Computed values

At the SevenNet-0 (machine-learned potential) level, YLuSi2O7 (space group C2) shows a formation energy from the elements of -3.3 eV/atom.

According to PBE+U, W2CoNaO8 (space group P2/c, monoclinic) has a formation energy from the elements of -2.0 eV/atom.

At the r2SCAN level, GaAl2K (space group F-43m, cubic) shows a formation energy from the elements of 0.3 eV/atom.

According to PBE+U, CrNiK3O4 (space group Cmcm, orthorhombic) has a formation energy from the elements of -1.5 eV/atom.